Calculated properties

[PBE+D3(BJ)] Ti2W3 in Fmmm, -2.25% isotropic strain within the (010) plane: V/N = 15.3 Å3/atom
[TPSS] SiC3 in P-4m2, +4.5% isotropic strain within the (001) plane: V/N = 8.6 Å3/atom
[r2SCAN] ordered ScTa0.5Nb0.5O4 in I-4, biaxially strained by -3% in the (001) plane, cell otherwise fixed: mean nearest-neighbour distance = 1.911 Å, smallest first-neighbour distance of tantalum = 1.880 Å, maximum first-shell bond length around tantalum = 1.880 Å
[PBEsol] LuAgV4O12 in P-1, -1% isotropic strain within the (001) plane (remark: doubtful): electron band mass = 2.91 m₀